diamond cubic Si (space group Fd-3m), Au on Si's site next to interstitial H, charge -1, spin 1/2, about C1 symmetry, nucleus: Si with 4 Si at 2.36 to 2.37 Å, 5.95 Å from the atom with the most spin | PBEsol on HSE06 geometries | net spin within the atom's Voronoi cell 0.038 electrons